Computed values

[r2SCAN with spin–orbit coupling] C12H14O2 in P-1: valence spin splitting = 0.00 meV, valence spin splitting coefficient α = 0.00 eV Å, conduction spin splitting = 0.00 meV, conduction spin splitting coefficient α = 0.00 eV Å
[r2SCAN with spin–orbit coupling] MgZrIrIn intermetallic in F-43m: valence spin splitting = 0.00 meV, conduction spin splitting = 10 meV, conduction spin splitting coefficient α = 0.16 eV Å
[r2SCAN with spin–orbit coupling] Cs3YSc2Te6 in C2/m: valence spin splitting = 0.00 meV, valence spin splitting coefficient α = 0.00 eV Å, conduction spin splitting = 0.00 meV, conduction spin splitting coefficient α = 0.00 eV Å
[r2SCAN with spin–orbit coupling] CdSnGe₂Cl₈ in P-1: valence spin splitting = 0.00 meV, valence spin splitting coefficient α = 0.00 eV Å, conduction spin splitting = 0.00 meV, conduction spin splitting coefficient α = 0.00 eV Å
[r2SCAN with spin–orbit coupling] potassium lithium rhodium fluoride (KLi₂RhF₆) in C2/c: valence spin splitting = 0.00 meV, valence spin splitting coefficient α = 0.00 eV Å, conduction spin splitting = 0.00 meV, conduction spin splitting coefficient α = 0.00 eV Å
[r2SCAN with spin–orbit coupling] rubidium magnesium telluride (Rb₂MgTe₂) in Ibam: valence spin splitting = 0.00 meV, valence spin splitting coefficient α = 0.00 eV Å, conduction spin splitting = 0.00 meV, conduction spin splitting coefficient α = 0.00 eV Å
[r2SCAN with spin–orbit coupling] potassium gold oxide (K₇Au₃O₂) in I4/mmm: valence spin splitting = 0.00 meV, valence spin splitting coefficient α = 0.00 eV Å, conduction spin splitting = 0.00 meV, conduction spin splitting coefficient α = 0.00 eV Å
[r2SCAN with spin–orbit coupling] copper cadmium gallium sulfide (CuCdGaS₃) in Cm: valence spin splitting = 2 meV, conduction spin splitting = 0.00 meV, conduction spin splitting coefficient α = 0.08 eV Å
[r2SCAN with spin–orbit coupling] SrPb2Br6·5H2O in C2/c: valence spin splitting = 0.00 meV, valence spin splitting coefficient α = 0.00 eV Å, conduction spin splitting = 0.00 meV, conduction spin splitting coefficient α = 0.00 eV Å
[r2SCAN with spin–orbit coupling] Na₂LaAtO₆ in R-3: valence spin splitting = 0.00 meV, valence spin splitting coefficient α = 0.00 eV Å, conduction spin splitting = 0.00 meV, conduction spin splitting coefficient α = 0.00 eV Å
[r2SCAN with spin–orbit coupling] La2AgAlSe5 in Cmc21: valence spin splitting = 26 meV, conduction spin splitting = 0.00 meV
[r2SCAN with spin–orbit coupling] Ba₂HgO₂At₂ in C2/m: valence spin splitting = 0.00 meV, valence spin splitting coefficient α = 0.00 eV Å, conduction spin splitting = 0.00 meV, conduction spin splitting coefficient α = 0.00 eV Å
[r2SCAN with spin–orbit coupling] alpha-Sb₂O₃: valence spin splitting = 0.00 meV, valence spin splitting coefficient α = 0.00 eV Å, conduction split off energy = 0.11 eV, conduction spin splitting = 0.00 meV, conduction spin splitting coefficient α = 0.00 eV Å
[r2SCAN with spin–orbit coupling] C₁₂H₁₃CsO₉ in P-1: valence spin splitting = 0.00 meV, valence spin splitting coefficient α = 0.00 eV Å, conduction spin splitting = 0.00 meV, conduction spin splitting coefficient α = 0.00 eV Å
[r2SCAN with spin–orbit coupling] sodium hafnium iodide (Na₂HfI₆) in R-3: valence spin splitting = 0.00 meV, valence spin splitting coefficient α = 0.00 eV Å, conduction spin splitting = 0.00 meV, conduction spin splitting coefficient α = 0.00 eV Å
[r2SCAN with spin–orbit coupling] cesium platinum hydride (Cs₂PtH₄) in P4₂/mnm: valence spin splitting = 0.00 meV, valence spin splitting coefficient α = 0.00 eV Å, conduction spin splitting = 0.00 meV, conduction spin splitting coefficient α = 0.00 eV Å